Simulation summary

At the r2SCAN+rVV10 on r2SCAN geometries level, the recoil ejection of SiH2F from the surface of H-terminated Si(111) (one H per surface Si) after addition of 3.5 HF per nm² (kick along the outward normal to the group SiH2F as a whole, which has 1 Si-Si bond to the surface and whose Si lies 0.64 Å below the highest atom, 1.15 nm² cell at 0 K) (remark: the same calculation in r2SCAN missed its lab check on differences between elements' cohesive energies) shows a single-point removal energy of neutral SiH$_2$F with no geometry optimization of 3.15 eV.